Calculated properties

| Formula | Space group | System | Method | Remark | Result |
|---|---|---|---|---|---|
| AlScCO | #186 | H interstitial, under the most favorable growth conditions for the defect | r2SCAN with HSE06 band edges | - | energy of defect formation with the Fermi level at the gap centre 1.33 eV |
| Y3Cu3Sb4 | I-43d | O on Sb's site, in the growth that favours it most | r2SCAN with HSE06 band edges | - | E_f(q = +1, EF = E_VBM) 3.71 eV; E_f(q = 0, EF = E_VBM) 4.01 eV; E_f(q = -1, EF = E_VBM) 4.52 eV; E_f(q = -2, EF = E_VBM) 5.32 eV; E_f(q = -3, EF = E_VBM) 6.16 eV |
| emplectite (CuBiS2) | - | Cu monovacancy, under the most favorable growth conditions for the defect | r2SCAN+rVV10 with HSE06 band edges | - | energy of defect formation with the Fermi level at the gap centre 0.61 eV |
| BiSb3Te6 | R3m | (0001) surface, ending in Te over Sb, Te, Sb, Te, Te and Bi, from the bulk band edges | DFT-HSE06 | - | CBM depth below vacuum 4.38 eV |
| α-P3N5 | C2/c | interstitial Cu | r2SCAN with HSE06 band edges | - | ZPL (e⁻ capture at q = +2) 4.83 eV; dFC (electron capture, initial charge state +2) 0.69 eV; mean energy of the phonons coupled to electron capture by a center of charge +2 78 meV; classical activation energy for non-radiative electron capture by a centre of charge +2 6.20 eV; photoluminescence peak energy for radiative recombination of a conduction-band electron with the defect in charge state +2 4.14 eV; luminescence band width at room temperature for capture of an electron by the defect with charge +2 0.57 eV |
| SnCdCu2Te3Se(110) | #8 | terminated by a half layer of Cd, with Te beneath, from the bulk band edges | DFT-HSE06 | - | CBM depth below vacuum 4.55 eV |
| InP | - | pair made of an In monovacancy and Cd on the In site | DFT-HSE06 | Cd_In–v_In can rearrange into a lower defect; v_In can rearrange into a lower defect | pair binding energy for Fermi energy at the conduction band edge (positive = bound) -0.75 eV |
| Y5Si3 | #193 | (Si_Y + Y_Si) defect complex, charge: 0 | DFT-r2SCAN | - | energy required to interchange two atoms on nearby lattice sites 5.79 eV |